When ordered Hf0.5Zr0.5C in P4/mmm is calculated with r2SCAN+rVV10 (remark: doubtful: it includes the strain energy of another functional's geometry), the formation energy referenced to the Fm-3m phases of HfC and ZrC is 5.992 meV per atom.